Simulation summary

Ni-site Sn at the [1-10] symmetric tilt Σ3 (111) grain boundary in CsCl-type NiAl, most energetically favourable site, 1 impurity atom per 0.57 nm² by r2SCAN => distance between the tin solute and its closest nickel neighbor 2.35 Å, distance between the tin solute and its closest aluminum neighbor 2.68 Å, QTAIM charge of the Sn solute -1.07 e, Voronoi polyhedral volume of the Sn solute atom 14.8 Å^3